First-principles data

We ran optB88-vdW on C8H18N2S4 (space group C2/m) and found that its effective mass of electrons is 1.68 m_0.
When Ca2Hf2S3O3 (space group Fmm2) (keeping the Ca2Ti2S3O3 lattice) is calculated with r2SCAN, the effective mass of electrons is 0.58 m_0.
When Sc2AsSbO8 (space group Cmmm) is calculated with PBEsol, the effective mass of electrons is 0.33 m_0.
When Ba2FeH6 (space group Fm-3m) is calculated with r2SCAN (remark: doubtful), the effective mass of electrons is 1.25 m_0.
We ran PBEsol on ZnInGaSe3Te (space group P1) and found that its effective mass of electrons is 0.12 m_0.
We ran r2SCAN on CaSiCl6 (space group R-3) and found that its effective mass of electrons is 1.79 m_0.
We ran HSE06 on NaInSnTe4 (space group I-4) and found that its effective mass of electrons is 0.50 m_0.
When Ba2AlGaSn2H2 (space group P3m1) (+2.25% uniaxial strain along [0001], other dimensions held) is calculated with PBEsol, the effective mass of electrons is 0.07 m_0.